crystal  space group  functional  result
Ba₄O₃  R3̄m, no. 166  r2SCAN+rVV10  mean Bader basin volume (Ba) 31.4 Å³; mean Bader basin volume (O) 16.7 Å³
ordered YIn₂.₅Ga₀.₅  Pbam, no. 55  DFT-r2SCAN  plasma frequency 5.59 eV; rms Fermi velocity 7.94 ×10⁵ m/s; resistivity times mean free path 13.5 ×10⁻¹⁶ Ω m²; lowest plasma frequency 5.46 eV; highest plasma frequency 5.82 eV; resistivity times mean free path along best axis 12.2 ×10⁻¹⁶ Ω m²
TiBiS₂  P3m1, no. 156  r2SCAN+rVV10  states at Fermi level with spin-orbit coupling 0.57 per eV per atom
ZnNdPO  R3̄m, no. 166  DFT-r2SCAN  mean electron mass 0.83 electron masses
AgCu₃Ca₂Ge₄  P4̄m2, no. 115  DFT-r2SCAN  mean Bader basin volume (Ca) 13.8 Å³; mean Bader basin volume (Cu) 16.1 Å³; mean Bader basin volume (Ag) 20.1 Å³; mean Bader basin volume (Ge) 21.1 Å³
Ga₃Cu₇Y₂  P2/m, no. 10  DFT-r2SCAN  volume 15 Å³ per atom
C₈H₁₂N₂O₅  P1̄, no. 2  DFT-HSE06  calculated least direct gap 6.01 eV; calculated band gap with spin-orbit coupling 5.97 eV
HgAlICl4  C2/m  r2SCAN+rVV10  energy above hull 64 meV/atom; cohesive energy 2.85 eV/atom; density 3.27 g/cm³; formation energy with spin-orbit coupling -1.245 eV/atom
PtZrSi₃  P2/m, no. 10  DFT-r2SCAN  interband ε2 (3 eV) 18; interband ε2 (5 eV) 12
AgYGe₂  P4/mmm, no. 123  DFT-r2SCAN  calculated band gap 0.0 eV
WCl₆  R3̄, no. 148  r2SCAN+rVV10 shifted to the HSE06 gap  refractive index at long wavelengths 2.37; electronic permittivity 5.60; refractive index at 589 nm 2.73; birefringence at long wavelengths 0.036; birefringence at 589 nm 0.071; onset of direct absorption at 1 per μm 2.59 eV
V₃GeN  Cmcm, no. 63  DFT-r2SCAN  energy of formation -0.8 eV per atom